compound  symmetry  case  functional  remark  result
amorphous InGaZnO4 with 6.9 OH per nm²  -  Ti atom (in C6H18N3Ti; bonded to 3 N, and to 2 O of the surface) of the adsorbed product of the step O-H* + Ti(NMe2)4 → O-Ti(NMe2)3* + HNMe2, coverage 0.86 per nm²  PBEsol ΔSCF on r²SCAN+rVV10 geometries  its lab check passed, but had no case like this; one small patch, and a learned potential made the glass; the surface is metastable, as it has a lower form; its calibration, in a metal, may not carry over; the product may have lower forms; less sure for a transition metal in a compound  Ti 2p3/2 XPS binding energy referred to the vacuum level of the surface before adsorption and calibrated to a single measured peak 460.70 eV
aluminum antimonide (AlSb)  F4̄3m  slip by 1/6[112̄] on the (111) plane, glide set, on the plane adjacent to a pre-existing intrinsic stacking fault, as in twinning  PBEsol on r²SCAN geometries  not checked against measurements  unstable stacking fault energy γ_usf relative to the perfect crystal, relaxed only along the fault normal 1105 mJ/m²; GSFE at full slip relative to the perfect crystal, out-of-plane relaxation only 20.6 mJ/m²
1,3-CHD* → cyclo[CH₂CHCHCHCHCH]* + H* on the Ni(111) surface  -  chd: 1,3-cyclohexadiene  rev-vdW-DF2  -  C-H bond length in the transition state (breaking bond) 1.38 angstrom; ν_imag of the transition state (magnitude, slab frozen) 591 1/cm; Q_ads^TS (Bader, net) -0.31 e; zero-point energy correction to the forward activation energy -0.13 eV
decomposition of surface-bound CH₂CN to surface-bound CHCN and hydrogen adatom on Cu(111)  -  -  r²SCAN+rVV10//rev-vdW-DF2  the same calculation in rev-vdW-DF2 missed its lab check  intrinsic activation energy of the surface step, from the adsorbed reactant 1.32 eV
the gas-phase protolysis WCl5 + HI → WCl4I + HCl  -  -  transition-state theory with Eckart tunneling on PW6B95-D3(BJ)//ωB97X-D3(BJ)  the same calculation in ωB97M-V missed its lab check on rates; strong spin-orbit coupling is left out  log₁₀[k_∞(100 °C)/(cm³ molec⁻¹ s⁻¹)] -15.2; log₁₀[k_∞(200 °C)/(cm³ molec⁻¹ s⁻¹)] -14.7; log₁₀[k_∞(300 °C)/(cm³ molec⁻¹ s⁻¹)] -14.4; log₁₀[k_∞(400 °C)/(cm³ molec⁻¹ s⁻¹)] -14.1
isolated system of one neutral aluminum atom and one neutral tungsten atom  -  lowest potential curve found, separated-atom asymptote set to zero  scalar-relativistic PBE0  not checked against measurements; lacks spin-orbit coupling, which matters here  interaction potential at an internuclear distance of 0.9 Å 178.0 eV; interaction potential at an internuclear distance of 1 Å 115.0 eV; interaction potential at an internuclear distance of 1.1 Å 74.03 eV; interaction potential at an internuclear distance of 1.2 Å 47.62 eV; interaction potential at an internuclear distance of 1.3 Å 30.98 eV; interaction potential at an internuclear distance of 1.4 Å 20.38 eV
cristobalite-like germanium diselenide  I4̄2d  Hf dopant on a Ge site (Hf_{Ge})  DD-RSH-CAM  -  distance between Hf and its nearest neighbor Se in the +2 charge state 2.56 angstrom; distance of the Hf atom from the lattice site, charge +2 1.86 angstrom; distance between Hf and its nearest neighbor Se in the 0 charge state 2.52 angstrom; distance of the Hf atom from the lattice site, charge 0 0.01 angstrom; distance between Hf and its nearest neighbor Se in the -2 charge state 2.56 angstrom; distance of the Hf atom from the lattice site, charge -2 0.39 angstrom
TiN(111), with a full layer of O in the places of the next N, and H on one O in three  -  Cl atom (bonded to Mo, and to Ti of the surface; Cl-Mo 2.61 Å, Cl-surface Ti 2.39 Å) of intact adsorbed MoOCl4, coverage 1.08 per nm²  PBEsol ΔSCF on r²SCAN+rVV10 geometries  not checked against measurements; an idealized termination; a bond of the surface opens  Cl 2p3/2 BE shift (after adding the work function of the surface without adsorbates, reference: Cl attached to Mo in MoOCl₄ vapor) -3.68 eV
O vacancy in amorphous In–Ga–Zn–O with a cation ratio In:Ga:Zn of 1:2:1  -  site-averaged value  HISS + transition-state theory with r²SCAN prefactors  a learned potential made the glass; not checked against measurements  log₁₀ Γ_v (Γ_v in s⁻¹), minimum-barrier vacancy hop, charge +2, T = 100 °C 4.6; log₁₀ Γ_v (Γ_v in s⁻¹), minimum-barrier vacancy hop, charge +2, T = 250 °C 7.0; log₁₀ Γ_v (Γ_v in s⁻¹), minimum-barrier vacancy hop, charge +2, T = 400 °C 8.3
amorphous In-Ga-Zn oxide (In:Ga:Zn = 1:3:6)  -  O atom (bonded to 2 Ga and 1 Zn at 1.83 to 1.91 Å), defect-free, quenched sample 1  HSE06 on r²SCAN geometries  such values missed their lab check; a learned potential made the glass  ¹⁷O quadrupole coupling C_Q (eQV_zz/h) 4.88 MHz
pristine Ru(0001)  -  reaction Ru(tmm)(CO)3 → Ru(tmm)(CO)2* + CO* (Ru(tmm)(CO)3 = tricarbonyl(trimethylenemethane)ruthenium) at a full inhibitor layer of benzenethiol (bound by PhSH → C6H5* + S* + ½ H2; 1.9 per nm²), 1.57 nm² surface unit cell  optB88-vdW//r²SCAN+rVV10  not checked against measurements; the inhibitors move aside, over an unknown barrier; the top may be a constrained point on the way into the layer  E_TS − E(separated reactants) 0.28 eV; ΔE_TS, inhibited minus uninhibited surface, each at its best site 3.43 eV
wurtzite Al₀.₇₅Sc₀.₂₅N doped with Zr (6.25% of cation sites), charge-compensated by cation vacancies (2.08% of cation sites)  -  stress-free, one Al₃₂Sc₁₂Zr₃N₄₈ SQS, homogeneous ferroelectric reversal along the path through the layered-hexagonal nonpolar reference  PBEsol  not checked against measurements  polarization switching barrier 57.5 meV per formula unit; total energy change on polarization reversal with the dopant configuration frozen 8.6 meV per formula unit; switched charge density along c divided by two (P_s) 99.1 μC/cm2
vacancy-compensated Sr-doped Pca2₁ ZrO₂, Sr on 3.12% of cation sites and vacancies on 1.56% of O sites  -  (001) thin film, in-plane biaxial strain 0%, one Zr₃₁SrO₆₃ quasirandom supercell, homogeneous ferroelectric switching along the Pbcm path in which O²⁻ penetrates the cation planes  r²SCAN+rVV10  this method missed its lab check; real films switch at far lower fields  ideal coercive field from the steepest point of the switching energy profile, forward 14.7 MV/cm; E_c,int from the path's maximum slope, backward direction 14.7 MV/cm
SiHMe3 adsorbed on β-Si3N4(0001) with 6.0 NH2 and 6.0 NH per nm²  -  coverage 0.67 per nm², intact  r²SCAN+rVV10  -  net Bader charge of the adsorbate -0.01 e; adsorption-induced vacuum level shift 0.24 eV
cubic diamond (carbon)  -  nitrogen-vacancy (NV) center (V_{C}–N_{C}), charge -2, spin 1/2, about Cs symmetry, nucleus: C with 4 C at 1.49 to 1.55 Å, 1.49 Å from the atom with the most spin, mean of 2 alike  DD-PBE0 on HSE06 geometries  -  ¹³C Fermi contact term a -14.5 MHz; ¹³C anisotropic hyperfine parameter b (A∥ = a + 2b) 0.84 MHz; net spin within the atom's Voronoi cell -0.004 electrons
migration of the F atom deeper into NiSi₂ at its Si-terminated (111) surface  -  F coverage 2.0 atoms/nm², from the most stable surface site to the most stable subsurface site up to 2.58 Å deep  r²SCAN+rVV10 + harmonic transition-state theory on rescaled rev-vdW-DF2 geometries and vibrations  not checked against measurements; a whole plane shifted sideways, so it may depend on the slab's size; a lower route may have been missed  log₁₀[k(200 °C)/s⁻¹] -40.7; log₁₀[k(300 °C)/s⁻¹] -31.5; log₁₀[k(400 °C)/s⁻¹] -25.0
CaTiO₃ perovskite (1 Y replacing Ti, 1 H interstitial, 8-f.u. cell)  -  lowest-energy configuration found, zero stress, space group P1, pseudocubic axes with a ≤ b ≤ c  r²SCAN+rVV10  not checked against measurements; includes local shifts around the defects  mean Ti polar displacement ⟨u_a⟩ 0.010 angstrom; average b-axis polar displacement of titanium atoms 0.004 angstrom; average polar shift of Ti in the c direction 0.116 angstrom
baddeleyite (zirconium dioxide)  -  vacancy-F pair (V_{O}–F_{O}), in the lowest-energy configuration along its migration path  r2SCAN  the pair may not be bound; a rival form or path lies close; not checked against measurements  lowest eigenvalue of the elastic dipole tensor in charge state +3, with the Fermi level at the VBM (positive for lattice expansion) -8.2 eV; elastic dipole tensor, middle principal component, q = +3, E_F at VBM, positive if the defect expands the lattice 2.8 eV; elastic dipole tensor, max. principal value (q = +3, E_F at VBM, > 0 for expansion) 7.6 eV
α-aluminum oxide  R3̄c  Mg-F pair (Mg_{Al}–F_{O}), minimum-energy configuration at every charge state  HSEsol  the pair may not be bound; not checked against measurements  trap level E_t − E_v (2−/0) 8.02 eV; pressure coefficient of ε(0/-2) − E_V 19 meV/GPa; pressure coefficient of E_C − ε(0/-2) 30 meV/GPa
gaseous MoOCl(NMe2)⁺  -  doublet, cation of: chloro(dimethylamido)oxomolybdenum  ωB97X-D3(BJ)  -  zero-point energy 2.382 eV
gas-phase reaction MgCp2(OMe2) → MgCp2 + Me2O  -  -  PBE0-D3(BJ)  -  R(Mg-O_LG) in the reactant, LG = leaving group 2.207 angstrom; total Wiberg-Mayer bond order to the leaving ligand 0.11; relaxed force constant of the dissociating bond 29 N/m; q_Bader(LG), reactant (LG = leaving group) -0.02 e; unrelaxed electronic dissociation energy 60 kJ mol⁻¹
gas-phase reaction [GaH2(NH2)]2 → 2 GaH2(NH2)  -  -  a collision-limit estimate on ωB97M-V//PBE0-D3(BJ)  not checked against measurements  log10(k∞,max/s⁻¹) at 200 °C -1.0; log10(k∞,max/s⁻¹) at 300 °C 2.6; log10(k∞,max/s⁻¹) at 400 °C 5.0
short-circuited TiN(111)/Zn₀.₆₇Mg₀.₃₃O(0001)/TiN(111) capacitor with a wurtzite film and Ti-terminated electrodes  -  8 cation planes thick, ordered alloy with zigzag chains of the rarer cation, rock-salt TiN strained to fit the film, single domain, planes counted from the interface that the polarization points away from  r²SCAN+rVV10  not checked against measurements; the electrode is strained by up to 6.1%; an interface reacted  out-of-plane polar cation–anion displacement in cation layer 7 0.70 angstrom; out-of-plane polar cation–anion displacement in cation layer 8 -1.41 angstrom
free-standing HfO₂ slab (parent phase: tetragonal P42/nmc, orientation: (101), cation layers: 6)  -  indexed on a 3.6 × 3.6 × 5.2 Å cell, bare, doped with 1 La for Hf and 1 interstitial H per 45 Å² cell, dopants in the second cation layer  one-shot HSE06 on r²SCAN+rVV10 orbitals and geometries  the same calculation in r2SCAN+rVV10 missed its lab check; the doped film is only metastable; the doped film is only metastable with the dopants in the middle  dopant segregation energy (mid-film reference, negative when segregation is favored) -0.957 eV per La
the reaction Ir(CH3NC(CH3)NCH2)* → Ir* + CH3NC(CH3)NCH2* on Ir(111)  -  -  optB88-vdW//rev-vdW-DF2  the same calculation in rev-vdW-DF2 missed its lab check  intrinsic activation energy of the surface step, from the adsorbed reactant 0.85 eV
amorphous SiO₂ with a surface OH density of 4.1 nm⁻²  -  gain peak (mostly the O-H stretch of hydrogen-bonded OH bonded to Si) in the infrared difference spectrum (after less before, reacting groups only, field normal to the surface, 20 cm-1 line width) of the step O-H* + O-MoCl4* → (O)2MoCl3* + HCl (earlier: MoCl5 binds at O-H and loses Cl as HCl), 1.5 nm² supercell  r²SCAN+rVV10  not checked against measurements; one small patch, and a learned potential made the glass; the product may have lower forms  IR intensity gain per cell, expressed as a single line of equal peak height 26 km/mol
isolated system of one neutral chlorine atom and one neutral tin atom  -  lowest electronic state found, unrestricted calculation  scalar-relativistic r²SCAN  -  ⟨S²⟩(R = 2 Å) 0.76; ⟨S²⟩(R = 2.2 Å) 0.76
gaseous NbCl5(NH3)  -  name: amminepentachloroniobium  ωB97M-V without VV10//ωB97X-D3(BJ)  not checked against measurements  isotropic static electronic polarizability 20.0 Å^3
Al1 Ir1  Pm3̄m  unsupported 0.64-nm-thick nanosheet with (110) faces, made, 3 monolayers  PBEsol on rescaled r²SCAN geometries  this method missed its lab check on elements' work functions  WF 5.12 eV
a-InGaZnO (In:Ga:Zn = 1:3:2)  -  O atom (bonded to 2 In and 1 Ga; 1.90 Å from the defect) at an O vacancy (charge +2; the missing O was bonded to 2 In, 1 Ga and 1 Zn; nearest metals Ga at 2.1 Å, In at 2.3 Å, Zn at 2.5 Å, In at 2.7 Å and Ga at 3.6 Å)  r2SCAN  not checked against measurements; a learned potential made the glass; includes a lasting rearrangement of the glass; without the cell's charged background, about 0.2 eV higher per unit of positive charge; with the core hole its sign may differ  O 1s binding energy shift without final-state effects, relative to the O average in the defect-free film 0.32 eV; initial-state O 1s core-level shift (CLS) from the same atom's binding energy in the pristine structure 0.27 eV
(011̄2) face of α-AlF₃ after addition of one AlF₃ formula unit  -  reaction Al* + 3 F* + Al(CH3)3(g) → AlF2(CH3)(g) + AlF(CH3)2(g) at the added Al atom (originally bonded to 5 F), surface unit cell of 1.92 nm²  HSE06-D3(BJ)//r²SCAN+rVV10  r2SCAN+rVV10 missed its lab check on which materials etch  overall reaction energy, normalized per atom removed 2.78 eV
unsupported 12-cation-layer (001) slab cleaved from ferroelectric o-HfO₂ (Pca21)  -  polar along c, both faces bare and identified by their as-cleaved polarity  r²SCAN+rVV10  not checked against measurements; the film left that phase as it relaxed, and what it became depends on the search; the phase may yet survive in DFT; a lower form may have been missed  interplanar spacing of cation planes 7 and 8, indexed from the surface the polarization points toward 2.603 angstrom; interplanar spacing of cation planes 8 and 9, indexed from the surface the polarization points toward 2.612 angstrom; interplanar spacing of cation planes 9 and 10, indexed from the surface the polarization points toward 2.629 angstrom; interplanar spacing of cation planes 10 and 11, indexed from the surface the polarization points toward 2.625 angstrom; interplanar spacing of cation planes 11 and 12, indexed from the surface the polarization points toward 2.731 angstrom